DFT results

According to PBEsol, W2NbCN2 in Pm has a mean distance from the W site to its first shell of neighbours of 2.081 Å.
At the PBE level, SnAl2 in Immm (-0.8% biaxial strain in the (010) plane) shows a lattice constant a of 3.051 Å, a lattice constant b of 3.982 Å, a lattice constant c of 10.15 Å, a density of 4.647 g/cm³, a mean distance to the nearest neighbour of 2.904 Å and a shortest distance from Al to its first shell of neighbours of 2.831 Å.
At the PET-MAD-S 1.6 (machine-learned potential) level, a sheet of BiInSb4Te9 (+1.6% biaxial strain in its plane) shows an energy relative to the unstrained cell of 3.503 meV/atom and a mean in-plane stress, positive in tension of 1.075 N/m.
Experimentally, BaTiO3 (tetragonal, P4mm) has a band gap of 3.2 eV (approximate). At the GW (G0W0@LDA) level, rhombohedral BTO shows a calculated band gap of 3.98 eV.
At the GFN1-xTB (tight binding) level, AlB5P6 in Amm2 (at 1 GPa) shows a density of states within about 0.4 eV of the Fermi level of 0.098 states/eV per atom.
At the LDA level, a sheet of platinum(IV) sulfide shows an ionization potential of 6.52 eV.
At the r2SCAN level, Ba2NF in P-3m1 shows a volume of 22.2 Å³ per atom.
According to LAK, La3ScGe3 in P-6m2 (at 1.5 GPa) (remark: doubtful) has a density of states within about 0.2 eV of the Fermi level of 0.208 states/eV per atom.